MgHfZn4 (space group P6/mmm); r²SCAN; states at the Fermi level per eV per atom of its element (Hf 5d): 0.80; states at the Fermi level per eV per atom of its element (Zn 3d): 0.009
MgZr2Ru5Si2 (space group P4/mbm); r²SCAN; states at the Fermi level per eV per atom of its element (Zr 4d): 0.47; states at the Fermi level per eV per atom of its element (Ru 4d): 0.53; states at the Fermi level per eV per atom of its element (Si 3p): 0.13
AlZnB (space group P-3m1); r²SCAN; states at the Fermi level per eV per atom of its element (Zn 3d): 0.008; states at the Fermi level per eV per atom of its element (Al 3p): 0.17; states at the Fermi level per eV per atom of its element (B 2p): 0.10
AuCoLa2C (space group P4/mmm); r²SCAN; states at the Fermi level per eV per atom of its element (La 5d): 0.58; states at the Fermi level per eV per atom of its element (La 4f): 0.068; states at the Fermi level per eV per atom of its element (Co 3d): 0.41; states at the Fermi level per eV per atom of its element (Au 5d): 0.068; states at the Fermi level per eV per atom of its element (C 2p): 0.068
Cs2PaPuS4 (space group P2/m); r2SCAN+rVV10; states at the Fermi level per eV per atom of its element (Pa 6d): 0.34; states at the Fermi level per eV per atom of its element (Pa 5f): 1.18; states at the Fermi level per eV per atom of its element (Pu 6d): 0.34; states at the Fermi level per eV per atom of its element (Pu 5f): 1.84; states at the Fermi level per eV per atom of its element (S 3p): 0.032
Cr3Sc2Si4 (space group P21/c); r²SCAN; states at the Fermi level per eV per atom of its element (Sc 3d): 0.20; states at the Fermi level per eV per atom of its element (Cr 3d): 0.36; states at the Fermi level per eV per atom of its element (Si 3p): 0.046
FeMnSb6 (space group C2/m); r2SCAN+rVV10; states at the Fermi level per eV per atom of its element (Mn 3d): 0.030; states at the Fermi level per eV per atom of its element (Fe 3d): 0.035; states at the Fermi level per eV per atom of its element (Sb 5s): 0.002; states at the Fermi level per eV per atom of its element (Sb 5p): 0.007
Ce3PbNa4S8 (space group R-3m); r²SCAN; states at the Fermi level per eV per atom of its element (Pb 6s): 0.001; states at the Fermi level per eV per atom of its element (Pb 6p): 0.003; states at the Fermi level per eV per atom of its element (Ce 5d): 0.007; states at the Fermi level per eV per atom of its element (Ce 4f): 4.94; states at the Fermi level per eV per atom of its element (S 3p): 0.004
Sn2NiLa3 (space group Pnma); r²SCAN; states at the Fermi level per eV per atom of its element (La 5d): 0.40; states at the Fermi level per eV per atom of its element (La 4f): 0.040; states at the Fermi level per eV per atom of its element (Ni 3d): 0.22; states at the Fermi level per eV per atom of its element (Sn 5s): 0.006; states at the Fermi level per eV per atom of its element (Sn 5p): 0.20
FeWP8 (space group P-31c); r²SCAN; states at the Fermi level per eV per atom of its element (W 5d): 0.89; states at the Fermi level per eV per atom of its element (Fe 3d): 0.22; states at the Fermi level per eV per atom of its element (P 3p): 0.044
AlCuHf (space group Imm2); r²SCAN; states at the Fermi level per eV per atom of its element (Hf 5d): 0.97; states at the Fermi level per eV per atom of its element (Cu 3d): 0.12; states at the Fermi level per eV per atom of its element (Al 3p): 0.22
Sn3GaZn4Sr2 (space group P-4m2); r²SCAN; states at the Fermi level per eV per atom of its element (Sr 4d): 0.23; states at the Fermi level per eV per atom of its element (Zn 3d): 0.010; states at the Fermi level per eV per atom of its element (Ga 4s): 0.11; states at the Fermi level per eV per atom of its element (Ga 4p): 0.37; states at the Fermi level per eV per atom of its element (Sn 5s): 0.027; states at the Fermi level per eV per atom of its element (Sn 5p): 0.33
TlRu2Y3 (space group P4/mmm); r²SCAN; states at the Fermi level per eV per atom of its element (Y 4d): 0.39; states at the Fermi level per eV per atom of its element (Ru 4d): 0.46; states at the Fermi level per eV per atom of its element (Tl 6s): 0.033; states at the Fermi level per eV per atom of its element (Tl 6p): 0.46
SnRhPd2 (space group P4/mmm); r²SCAN; states at the Fermi level per eV per atom of its element (Pd 4d): 0.90; states at the Fermi level per eV per atom of its element (Rh 4d): 1.68; states at the Fermi level per eV per atom of its element (Sn 5s): 0.16; states at the Fermi level per eV per atom of its element (Sn 5p): 0.19
NbLaB4 (space group P6/mmm); r²SCAN; states at the Fermi level per eV per atom of its element (La 5d): 0.30; states at the Fermi level per eV per atom of its element (La 4f): 0.091; states at the Fermi level per eV per atom of its element (Nb 4d): 0.32; states at the Fermi level per eV per atom of its element (B 2p): 0.048
WPd6Pt (space group Amm2); r²SCAN; states at the Fermi level per eV per atom of its element (W 5d): 1.50; states at the Fermi level per eV per atom of its element (Pd 4d): 0.44; states at the Fermi level per eV per atom of its element (Pt 5d): 0.39
Zn2Au6Mg (space group P-3m1); r²SCAN; states at the Fermi level per eV per atom of its element (Au 5d): 0.067; states at the Fermi level per eV per atom of its element (Zn 3d): 0.006
Pt2TiAl (space group I4/mmm); r²SCAN; states at the Fermi level per eV per atom of its element (Pt 5d): 0.37; states at the Fermi level per eV per atom of its element (Ti 3d): 1.48; states at the Fermi level per eV per atom of its element (Al 3p): 0.41
SrNi2In9 (space group P6/mmm); r²SCAN; states at the Fermi level per eV per atom of its element (Sr 4d): 0.33; states at the Fermi level per eV per atom of its element (Ni 3d): 0.52; states at the Fermi level per eV per atom of its element (In 5s): 0.14; states at the Fermi level per eV per atom of its element (In 5p): 0.22
Y3ScP4 (space group Cmmm); r²SCAN; states at the Fermi level per eV per atom of its element (Y 4d): 0.079; states at the Fermi level per eV per atom of its element (Sc 3d): 0.082; states at the Fermi level per eV per atom of its element (P 3p): 0.074
Ca2Pd2Au5In (space group P4/mbm); r²SCAN; states at the Fermi level per eV per atom of its element (Ca 3d): 0.19; states at the Fermi level per eV per atom of its element (Pd 4d): 0.18; states at the Fermi level per eV per atom of its element (Au 5d): 0.071; states at the Fermi level per eV per atom of its element (In 5s): 0.088; states at the Fermi level per eV per atom of its element (In 5p): 0.41
MoSc2C3 (space group Pbam); r²SCAN; states at the Fermi level per eV per atom of its element (Sc 3d): 0.43; states at the Fermi level per eV per atom of its element (Mo 4d): 0.75; states at the Fermi level per eV per atom of its element (C 2p): 0.14
SnZn3Pd4Sr2 (space group P-4m2); r²SCAN; states at the Fermi level per eV per atom of its element (Sr 4d): 0.43; states at the Fermi level per eV per atom of its element (Pd 4d): 0.17; states at the Fermi level per eV per atom of its element (Zn 3d): 0.007; states at the Fermi level per eV per atom of its element (Sn 5s): 0.051; states at the Fermi level per eV per atom of its element (Sn 5p): 0.89
Ba2Sb2Te (space group I4/mmm); r2SCAN+rVV10; states at the Fermi level per eV per atom of its element (Ba 5d): 0.13; states at the Fermi level per eV per atom of its element (Sb 5s): 0.032; states at the Fermi level per eV per atom of its element (Sb 5p): 0.26; states at the Fermi level per eV per atom of its element (Te 5s): 0.00; states at the Fermi level per eV per atom of its element (Te 5p): 0.004